First-principles data

Q: What does the study of a defect (r2SCAN, against HSE06's band edges, with one trapped carrier's self-interaction removed) give for a substitutional silicon impurity at the phosphorus site (Si_P) in ZnAlPS in #160?
A: The defect formation energy at mid-gap under the most favorable growth conditions is 1.38 eV.

Q: What does DFT-HSE06 give for TaCu7P4 in #215?
A: The calculated band gap is 0.7 eV.

Task: estimate the r2SCAN with the RPA's correction result for a neutral vacancy on the oxygen sublattice (V_O) in Zr3TeO8 in #2.
Answer: O vacancy formation energy with RPA correction 3.76 eV

Task: estimate the r2SCAN+rVV10 result for NaHf4Cu2Si4As2Se2Cl in I4/mmm.
Answer: shear modulus 45 GPa and modulus of elasticity in tension 113 GPa